Compound	Space group	Case	Functional	Electron affinity [eV]
orthorhombic trilithium niobate (Li3NbO4)	Pmn21	(1 1 0) face, 8.5 Å thick	LDA	1.4
monoclinic calcium cadmium iodide (CaCdI4)	C2/m	2D form, 1-layer slab	LDA	4.2
orthorhombic dimagnesium tricarbide (Mg2C3)	Pnnm	(1 0 0) face, 7.9 Å thick	PBEsol	3.9
AgIn2AsSe2	I-4m2	(100) surface, 10.7 Å film	HISS+SOC	4.6